At the r²SCAN+rVV10 level, F-43m CdTe(111)A on Imm2 SrSi6N8(010), fit 3 shows a W_sep of 0.946 J m-2, a minimum distance across the interface d_min of 2.22 angstrom and an interface dipole of -0.367 eV.